Calculated properties

HISS predicts that an O vacancy near the interface of amorphous Al₂O₃ on monolayer MoS₂ (2.6 Å from interface 2 on the amorphous Al₂O₃ side, site bound to 3 Al, Fermi energy at the valence band edge of the MoS₂ monolayer, chemical potential from molecular O₂) (remark: one site in one model; not checked against measurements) has an E_f (q = +1) of 4.16 eV and an E_f (q = 0) of 6.48 eV.

harmonic transition-state theory on optB88-vdW//rev-vdW-DF2 gives the reaction Al(C2H5)(MeCp)* → Al(C2H5)* + (MeCp)* on Al-terminated D023-ZrAl3(110) (remark: the same calculation in rev-vdW-DF2 missed its lab check on barriers; no saddle, as the path falls straight to the products) a log10(k_rev/s⁻¹) at 300 °C, per site at unit coverages of 10.3.

HSE predicts that an O vacancy with 2 La occupying the place of 2 neighboring Hf in the interfacial region of amorphous HfO₂ on amorphous InGaZnO₄ (in the amorphous HfO₂, 5.7 Å away from interface 1) (remark: one site in one model) has a spin-only total magnetic moment of the supercell, charge state +2 of 0.00 Bohr magnetons.

G0W0@ωB97X-D3(BJ)//ωB97X-D3(BJ) predicts that gaseous La(OAc)3 (name: tris(acetato)lanthanum) (remark: not checked against measurements) has an IE of occupied level 13, numbered from the top with degenerate levels merged of 25.7 eV, an IE of occupied level 14, numbered from the top with degenerate levels merged of 30.2 eV and an IE of occupied level 15, numbered from the top with degenerate levels merged of 33.2 eV.